With DFT-r2SCAN, we obtain for Ni3Bi [Pm-3m, No. 221] (remark: doubtful: it includes the strain energy of another functional's geometry) a formation energy per atom of 0.2 eV atom⁻¹.

Calculations on CsKCAs2 [Cm, No. 8] (superlattice with 3/3 periodicity) with r2SCAN+D3(BJ) yield a formation energy per atom of -0.1 eV atom⁻¹.

Calculations on CuInSeS [P-4, No. 81] (superlattice with 2/2 periodicity) with AM05 yield a formation energy per atom of -0.4 eV atom⁻¹.

Calculations on MnCo6Pt [Pmm2, No. 25] with DFT-PBEsol (remark: doubtful) yield a formation energy per atom of 0.0 eV atom⁻¹.